## tungsten thiotetrachloride (WSCl4) in P-1, #2
HSE06+D3(BJ) results
lowest ω_opt(Γ) (< 0 if imaginary): 43.59 cm⁻¹

## Cs2PbCl2At2 in I4/mmm
PET-MAD-S 1.6 (machine-learned potential) results
lowest ω_opt(Γ) (< 0 if imaginary): 28.82 cm⁻¹

## FePdPt2 in P4/mmm, #123, under uniaxial strain of -1.5% in the [110] direction
N12 results
lowest ω_opt(Γ) (< 0 if imaginary): 87.03 cm⁻¹

## HfNb3C4 in Pm-3m, #221
DFT-PBEsol results
lowest ω_opt(Γ) (< 0 if imaginary): 185.1 cm⁻¹
dimensionless electron–phonon coupling λel-ph: 0.718
electronic MFP λe (T = 300 K): 4.733 nm

## GaCl2Br in C2/m, #12, pressure: 6 GPa
HSE06+D3 results
lowest ω_opt(Γ) (< 0 if imaginary): -36.92 cm⁻¹

## LuBiO4 in P2/c, #13
PET-OMat-S+D3(BJ) (machine-learned potential) results
lowest ω_opt(Γ) (< 0 if imaginary): 55.02 cm⁻¹

## TaNi2In in Fm-3m, #225
DFT (LDA) results
lowest ω_opt(Γ) (< 0 if imaginary): 143.5 cm⁻¹

## NiSi in P63/mmc
PET-OMat-S (machine-learned potential) results
lowest ω_opt(Γ) (< 0 if imaginary): 162.6 cm⁻¹